InGaZnO₄ in the amorphous state, O atom (bonded to 1 In, 1 Ga and 1 Zn; 3.17 Å from the defect) at interstitial H (charge +1; as a hydroxyl; nearest metals Ga at 2.5 Å, Zn at 2.5 Å, Zn at 2.5 Å, Zn at 2.6 Å and Ga at 3.0 Å) by r2SCAN meta-GGA (remark: not checked against measurements; a learned potential made the glass; without the cell's charged background, about 0.2 eV higher per unit of positive charge; with the core hole its sign may differ) → ΔEB(O 1s, initial state) with respect to the pristine-film O average 0.10 eV, defect-induced initial-state shift in the O 1s binding energy of the same atom 0.18 eV